crystal & space group & system & functional & remark & result \\
\hline
W(110) (bare) against a-Si$_3$N$_4$ terminated by NH$_2$ at 4.3 per nm² and NH at 4.3 per nm² & - & initial uptake of tetrakis(dimethylamido)hafnium after the inhibitor bis(dimethylamino)dimethylsilane (100 Pa; a layer with a one-molecule gap in each cell wherever it stays), precursor pressure of 10 Pa & transition-state theory on r2SCAN+rVV10 (no better than guessing on published processes) & this method missed its lab check on sticking probabilities; first steps on ideal surfaces, not a film's selectivity; one patch of a glass that a learned potential made; the slab has a lower form; this approach missed its lab check on selectivity; uptake on W(110) may be too high & log10 uptake rate on W(110) minus log10 uptake rate on Si$_3$N$_4$ at 150 °C 0.8; log10 uptake rate on W(110) minus log10 uptake rate on Si$_3$N$_4$ at 250 °C 2.3; log10 uptake rate on W(110) minus log10 uptake rate on Si$_3$N$_4$ at 350 °C 3.5 \\
aluminum replacing hafnium paired with a vacancy of oxygen at the 180-degree domain wall on (100) in polar orthorhombic (Pca21) Hf$_{0.5}$Zr$_{0.5}$O$_2$ & - & reversal of the tetragonal pattern without a polar-layer shift, cations ordered on alternate planes normal to c, one defect of charge +1 per 51 Å² of wall, at (0, 0, 0) and (0.25, -0.25, 0.25) of the nonpolar prototype cell, O site in 3-fold coordination & HSE06 on r2SCAN+rVV10 geometries & not checked against measurements; the defect changes its form as the wall passes; a layer can be half reversed, so the wall's places are only nominal; the wall doesn't stay at some places; the wall slides freely from some places; uncorrected for its images' field, which can attract the wall & defect–wall interaction energy, with attraction counted as positive 1.160 eV \\
a-Si$_3$N$_4$ with an areal density of 4.3 per nm² for NH$_2$ and 4.3 per nm² for NH & - & reaction N-H* + HfCp2Cl2 → N-Hf(C5H5)2Cl* + HCl (HfCp2Cl2 = dichlorobis(cyclopentadienyl)hafnium) at a full inhibitor layer of acetylacetone (enol) (bound by Hacac + NH2* → C5H7O2* + NH3; 3.4 per nm²), less one molecule per cell,, cell footprint 1.16 nm², gas pressure set to 10 Pa & transition-state theory on optB88-vdW//r2SCAN+rVV10 & not checked against measurements; from a constrained structure, not a true saddle; its edge-sharing tetrahedra may be unusually reactive; one patch of a glass that a learned potential made; the products lie above the transition state; the slab has a lower form; with estimated vibrations & log10(r$_{net}$ / s⁻¹) per site at 150 °C, competing reactions neglected -21.4; log10(r$_{net}$ / s⁻¹) per site at 250 °C, competing reactions neglected -17.4; log10(r$_{net}$ / s⁻¹) per site at 350 °C, competing reactions neglected -14.9 \\
third intermediate in the aqueous cleavage of the Si-N bond of Si(NHSiH3)3-NH2 (a cluster model of silicon nitride) by HO2⁻ (keeping its O-O bond) & - & 3 further explicit waters, etchant at 1 mol/L, associative path; at this point: adduct & B3LYP-D4/C-PCM & - & Si-N bond distance (bond to the leaving group) 2.052 Å \\
Mg1 O1 & Fm$\bar{3}$m, cubic & Mg PKA, single 117 eV recoil event, 6 O nearest neighbours, 184-atom supercell at 0 K, initial velocity ~3° from [100] and 3° from the vector to one of those neighbours, aimed to miss the O atom 2.1 Å ahead by 0.1 Å & r2SCAN molecular dynamics & - & residual Mg vacancy count 1; residual O vacancy count 0.00; final N$_{int}$ + N$_{off}$-site + N$_{antisite}$ 1; number of replacement atoms (excluding antisites) 1; final PKA distance d$_{final}$ from its starting site 4.0 Å \\
polar orthorhombic (Pca21) ZrO2 with Al on 6.25% of the cation sites, Si on 3.12% of the cation sites and compensating vacancies on 1.56% of the O sites & - & stress-free, one quasi-random Zr29Al2SiO63 cell, single domain, axis 1 the long one and 3 along the polarization as counted from fluorite & r²SCAN & not checked against measurements; the polar phase is strongly distorted & piezoelectric tensor component d$_{33}$ -1.4 pm/V; piezoelectric tensor component d$_{31}$ -1.1 pm/V; piezoelectric tensor component d$_{32}$ -3.3 pm/V; piezoelectric tensor component d$_{15}$ -6.4 pm/V; piezoelectric tensor component d$_{24}$ 14.0 pm/V; effective piezoelectric coefficient d33,f of a clamped film along c -2.96 pm/V \\
Ruddlesden-Popper form of Sr$_5$Ti$_4$O$_{13}$ & - & (001) film at -0.5% biaxial strain, space group Ccce, the ideal Ruddlesden-Popper cell's axes a ≤ b, single domain at 0 K and fixed strain & DFT-LDA & the same calculation in r2SCAN+rVV10 missed its lab check & orientationally averaged static dielectric constant 125; static ε$_r$ perpendicular to the film surface 47.5; static relative permittivity along the a axis 163; static dielectric constant along b 163; static permittivity ε$_c$ 47.5 \\
elementary step C2* → 2C* on RhAl(110) terminated by both Al and Rh & - & - & rev-vdW-DF2 & this method missed its lab check; only an estimate, as no saddle converged & E$_{TS}$ − E$_{IS}$, with the adsorbed reactant as initial state 2.81 eV \\
YCoIn5 & P4/mmm & r2SCAN structure & r2SCAN + SOC & - & average carrier speed at the Fermi level 7.32 ×10⁵ m/s \\
low-density non-crystalline InGaZnO$_4$ (mass density 5.53 g/cm³) & - & O atom (bonded to 2 In and 1 Ga; 2.56 Å from the defect) at interstitial H (charge +1; as a hydroxyl; nearest metals Zn at 2.3 Å, Zn at 2.4 Å, In at 2.5 Å, Ga at 2.7 Å and Ga at 3.4 Å) & r²SCAN & not checked against measurements; a learned potential made the glass; without the cell's charged background, about 0.2 eV higher per unit of positive charge; with the core hole its sign may differ & initial-state chemical shift of the O 1s binding energy from its mean in the defect-free film -0.41 eV; O 1s binding energy shift in the initial-state approximation, relative to the same atom without the defect 0.05 eV \\
pristine (110) facet of Mo & - & ordered monolayer of the alcohol C12H26O (R-OH → RO* + ½ H2, R = dodecyl), 4.77 molecules/nm², 1 per cell & BEEF-vdW on rev-vdW-DF2 geometries & not checked against measurements & per-molecule reaction energy ΔE$_r$ (from the uncoated surface and gaseous reactant, ΔE$_r$ < 0 favorable) -2.09 eV; bare-surface work function Φ$_0$ 4.79 eV \\
cyclic surface species [C(C(C)(CH))CHCHCCHCH] on Ru(10$\bar{1}$1) & - & - & optB88-vdW//rev-vdW-DF2 & the same calculation in rev-vdW-DF2 missed its lab check & E$_{form}$ using CH$_4$ gas and H$_2$ gas as references 8.39 eV \\
BiH$_2$⁻ + H dissociation channel of electron attachment to an isolated BiH$_3$ molecule & - & - & B2GP-PLYP-D3(BJ)//ωB97X-D3(BJ) & not checked against measurements & thermochemical threshold E$_{th}$(0 K) 1.17 eV \\
cubic AlP & - & substitutional molybdenum on the aluminum site, q = +1, 2 unpaired spins & r²SCAN & - & radial distance R of the 4 nearest P atoms from Mo 2.38 Å; Mo–P stretching force constant for the 4 nearest P neighbors 9.2 eV/Å² \\
gaseous HfHCl3 & - & - & ωB97X-D3(BJ) & - & electric dipole magnitude 0.10 D \\
amorphous silicon oxycarbide with 9% C and no H (modelled as Si42C10O64) & - & reaction Si-O + H2 → Si-H + H-O of one molecule with one Si-O bond, at one 1.61 Å bond picked as typical, with the attacked Si bonded to 4 O, and the leaving O to 2 Si at an angle of 121° to the bond, at the transition state & r2SCAN+rVV10 & the glass is a bond-switching model; the attacked bond doesn't fully break & Bader effective charge of the Si being attacked 3.20 e; Bader charge on the leaving O atom -1.53 e; QTAIM charge of the molecule's attacking H atom -0.58 e; q$_{Bader}$(transferred H) 0.54 e \\
amorphous multicomponent oxide with In, Ga and Zn cations in a mole ratio of 10:1:1 & - & In atom (neighbours O at 2.01, 2.10, 2.11 and 2.20 Å; H at 1.99 Å; nearest metal In at 3.06 Å; 1.99 Å from the defect) at an O vacancy holding two H (charge +2; as one H on metal and a hydroxyl; the missing O was bonded to 4 In; nearest metals In at 2.1 Å, In at 2.2 Å, In at 2.3 Å, In at 2.3 Å and In at 3.4 Å) & HSE06 on r2SCAN geometries & such values missed their lab check, which had only other elements; a learned potential made the glass & ¹¹⁵In quadrupole coupling C_Q (eQV_zz/h) 221 MHz; EFG tensor asymmetry 0.50 \\
zinc-blende InAs & F-43m & Rh on In's site & HSE & - & closest rhodium–arsenic distance, charge state +1 2.40 Å; Rh displacement from the ideal lattice site, charge state +1 0.01 Å; closest rhodium–arsenic distance, charge state 0 2.39 Å; Rh displacement from the ideal lattice site, charge state 0 0.20 Å \\
In$_2$O$_3$ in the amorphous phase & - & O atom (bonded to 4 In; 3.98 Å from the defect) at an O vacancy holding two H (charge +2; as one H on metal and a hydroxyl; the missing O was bonded to 4 In; nearest metals In at 1.9 Å, In at 2.2 Å, In at 2.3 Å, In at 2.5 Å and In at 3.7 Å) & r²SCAN & not checked against measurements; a learned potential made the glass; without the cell's charged background, about 0.2 eV higher per unit of positive charge; with the core hole its sign may differ & initial-state chemical shift of the O 1s binding energy from its mean in the defect-free film -0.07 eV; O 1s binding energy shift in the initial-state approximation, relative to the same atom without the defect 0.01 eV \\
carbon adatom layer on the NiAl(110) surface exposing both aluminum and nickel & - & 0.94 nm² of surface per periodic cell & r2SCAN+rVV10//rev-vdW-DF2 & not checked against measurements; the surface itself rearranges; lies above a mixture of thinner and denser layers in rev-vdW-DF2 & average formation energy per adsorbate with respect to CH$_4$ and H$_2$ gases, 5.3 adsorbates/nm² 2.73 eV \\
an extra Rh atom in amorphous Ru50Ta50 & - & relaxed from the largest voids, mean over sites & r²SCAN & a learned potential made the glass & Bader charge of Rh at its equilibrium site -0.93 e; volume of the Bader basin of Rh at its resting site 16.8 Å³; magnetic moment on Rh at its relaxed site 0.0 μ_B; shortest interatomic distance from Rh after relaxation 2.47 Å \\
hydroxylated monoclinic ZrO2(-111), with 4.5 bridging OH per nm² & - & reaction O-H* + RuCpEt(CO)2 → O-Ru(C5H5)(CO)2* + C2H6 (RuCpEt(CO)2 = dicarbonyl(cyclopentadienyl)(ethyl)ruthenium), 1.33 nm² cell & r2SCAN+rVV10 & - & d(Ru–O) of the new bond in the product 2.04 Å \\
O3≡Si• dangling bond near the SiO$_2$/Si(001) interface & - & 3.1 Å from interface 1 on the amorphous SiO$_2$ side & r²SCAN & one site in one model; one charge is only metastable; the same calculation in HSE06 missed its lab check & E$_t$ − E$_v$ (+1/0), Si -0.15 eV; E$_t$ − E$_v$ (0/-1), Si 1.30 eV \\
thermal ALD of RuAl on Al-terminated RuAl(100) from Ru(chd)(CO)3, then Al(CH3)3, then H2 & - & doses: 10 Pa for 2 s then 100 Pa for 10 s then 100 Pa for 10 s, with 5 s purges, chd: 1,3-cyclohexadiene & a mean-field microkinetic model on RPBE//rev-vdW-DF2 (worse than guessing on published processes) & this model missed its lab check; growth from the precursor alone may be false; the model has no sink for the precursor's carbon, so any that stays limits growth; no growth of RuAl; that may be false, as this functional puts deposition too far uphill; the co-reactant alone keeps depositing its own metal; not yet steady & net number of Al atoms deposited per unit area per cycle at 400 °C 0.12 atoms/nm²; net number of Ru atoms deposited per unit area per cycle at 400 °C 0.00 atoms/nm² \\